Within HSE06@PBE, GaAl2P3 [P3m1] (uniaxially strained by +2% along [0001]) is found to have a calculated band gap of 2.19 eV.
Zn6PbS6Se [R3m] (using the Zn6HgS6Se cell parameters) was studied in DFT-HSE06, where its calculated band gap equals 1.31 eV.
Bi2Pd [I4/mmm] was studied in DFT-r2SCAN, where its calculated band gap equals 0.00 eV. As measured, Bi2Pd (I4/mmm) has a band gap of 0 eV (β, a metal, no gap).
HfPdCu4 [F-43m] was studied in DFT-HSE06, where its calculated band gap equals 0.00 eV.
TiTa2Ge6 [C222] was studied in HSE03, where its calculated band gap equals 0.00 eV.
Within GW (G0W0 from HSE06), CdMg4O5 [I-4m2] is found to have a calculated band gap of 4.15 eV.
Within DFT-HSE06, Hf3Ti3Mo2Ga4 [C2/m] is found to have a calculated band gap of 0.00 eV.
Zn2SnSe4 [I-4] (pressure: 6 GPa) was studied in rVV10, where its calculated band gap equals 0.62 eV.